Simulation summary

BaBe4Si3(001) surface [P4/mmm, #123] by r²SCAN (remark: perhaps lowered by a distortion) => specific surface energy 0.65 J m⁻²
PdTl2(110) surface [Fm-3m, #225] by r2SCAN+rVV10 => specific surface energy 0.77 J m⁻²
Th3Yb2(10-11) surface [P-3m1, #164] by r2SCAN+rVV10 => specific surface energy 1.13 J m⁻²
Hf4CS [R3m], (0001) surface, another cut by r²SCAN => specific surface energy 1.90 J m⁻²